[r²SCAN ΔSCF on r²SCAN+rVV10 geometries] pristine RuAl(110), surface Ru atom (bonded to 6 Al and 4 Ru, and to Zn of the adsorbate; level with the adsorbate-free surface's top heavy atom; one of 2 alike) beside reacted ZnEt2 (split into C2H5Zn (on Ru) and C2H5 (on Ru)), at a coverage of 1.00/nm² (remark: its lab check passed, but had no case like this; its calibration, in a metal, may not carry over; other products may be lower): Ru 3d5/2 XPS peak position on a Fermi-referenced binding-energy scale calibrated with one measured line = 278.52 eV
[PBEsol on r²SCAN geometries] orthorhombic nickel monosilicide (NiSi) [Pnma, no. 62], Ru solute, rich conditions defined by equilibrium with the elemental solids or by vacancy formation energies falling to zero, other intermetallic or compound phases disregarded (remark: not checked against measurements): equilibrium activation energy for diffusion by the interstitial mechanism, relative to its most stable site (Ni-rich limit) = 3.65 eV, equilibrium activation energy for diffusion by the interstitial mechanism, relative to its most stable site (Si-rich limit) = 4.83 eV
[PBEsol + Landauer transport] fcc Rh(111) / Pd3Si-terminated Fe2P-type Pd2Si(0001) junction, bottom-to-top order, 16:3 surface-cell match, maximum strain 2.1%, 21° twist between close-packed rows of successive crystals (remark: the same calculation in r2SCAN missed its lab check on sharp joins of pure metals; an idealized interface; may not be converged; a lower structure may exist): areal resistance = 2.60 fΩ m², electron reflection coefficient R (mean), bottom Rh side incidence = 88.0 %, mean electron reflection probability, upper Pd2Si side = 45.7 %, specific Landauer conductance (per unit area) = 0.2575 ×10¹⁵ S/m²
[CCSD(T)//ωB97X-D3(BJ)] gaseous Ru(allyl)2, name: bis(allyl)ruthenium (remark: not checked against measurements; a ground state's spin is unsure): first vertical ionization energy = 7.12 eV, adiabatic ionisation potential (AIP) = 6.65 eV, electron affinity (adiabatic) = 1.17 eV
[r²SCAN+rVV10] a parallel bilayer of WS2 with its upper layer shifted 1/6 of the cell's long diagonal from AbA AbA stacking, at +2% biaxial strain, sites lettered from the bottom, anions in capitals, AbA BcB is at 1/3 (remark: not checked against measurements): energy measured from that of the AbA BcB registry = 44.59 meV per unit cell, vertical distance between the nearest atomic planes of adjacent layers = 3.465 angstrom, electrostatic potential of the top vacuum region relative to the bottom one = -9.4 mV
[r²SCAN] Al,Ce-codoped t-Hf0.5Zr0.5O2 (P42/nmc) with 6.25% Al and 3.12% Ce on the cation sublattice and 1.56% of O sites vacant for charge compensation, fully relaxed, single Zr15Hf14Al2CeO63 SQS (remark: not checked against measurements; the tetragonal cell is distorted, and is tetragonal only on average): min(apc, bpc, cpc) = 5.077 angstrom, intermediate edge length of the pseudocubic cell = 5.094 angstrom, largest pseudocubic lattice parameter = 5.225 angstrom
[r²SCAN] SiC [P63mc], 4H polytype, in shear on (11-20) along [0001], other stresses relaxed (remark: past the first instability in r2SCAN): relative volume change at 35% shear strain = -0.7 %, relative volume change at 36.5% shear strain = -0.6 %, relative volume change at 38.5% shear strain = 0.1 %
[ωB97X-D3(BJ)] gaseous MoO(acac)2⁻, quartet, anion of: bis(acetylacetonato)oxomolybdenum (remark: a ground state's spin is unsure): shortest Mo–O bond length (central atom to ligand) = 1.667 angstrom, center-to-ligand d_max(Mo–O) = 1.976 angstrom, minimum O-Mo-O angle = 82 degrees, largest O–Mo–O bond angle = 145 degrees
[B3LYP-D4/C-PCM with 12 explicit outer waters] [B(C4H4O6)(OH)]⁰(aq), trigonal planar, singlet, ligand bound by 2 alcohol O, protonated at carboxyl O ×2; ligand, in any protonation state: L-tartrate: mean bond length from B to the ligand's alcohol O = 1.386 Å, mean B–OH bond distance = 1.342 angstrom, number of hydrogen bonds accepted from the solute by outer-shell water molecules = 3, number of HOH···solute hydrogen bonds from the outer waters = 6
[r²SCAN] a-InGaZnO4 (cooling rate 3 K/ps), Ga atom (bonded to 4 O; 3.49 Å from the defect) at an O vacancy holding two H (charge +2; as one H on metal and a hydroxyl; the missing O was bonded to 1 In, 1 Ga and 1 Zn; nearest metals In at 2.0 Å, Ga at 2.0 Å, Zn at 2.5 Å, Zn at 2.9 Å and Ga at 2.9 Å) (remark: not checked against measurements; a learned potential made the glass; without the cell's charged background, about 0.2 eV higher per unit of positive charge; with the core hole its sign may differ): Ga 1s binding energy shift without final-state effects, relative to the Ga average in the defect-free film = 0.13 eV, Ga 1s binding energy shift without final-state effects, relative to the same atom in the absence of the defect = 0.04 eV
[HISS] one N atom replacing one O atom in amorphous In-Ga-Zn oxide (In:Ga:Zn atomic ratio 1:2:1), O site, pre-defect bonds to Ga of 1.88/1.93/1.98 Å, EF = EC, vs. ½N2 and ½O2 (remark: a learned potential made the glass; not checked against measurements, and a related check on crystals missed; a single hole may be bound too weakly; one site in one model): formation energy at charge 0 = 4.77 eV
[r²SCAN ΔSCF on HSE06 geometries] Al2O3/4H-SiC(0001) stack, Al atom (bonded to 6 O at 1.81 to 2.14 Å; 1.9 Å into the amorphous Al2O3 from the interface at the Si face (0001) of 4H-SiC) in a stack (remark: atoms' shifts narrowly missed their lab check; one small model of the interface; the frozen core made Al's shifts 12% off in test molecules): Al 2p binding energy shift relative to the average inside the amorphous Al2O3 = -0.87 eV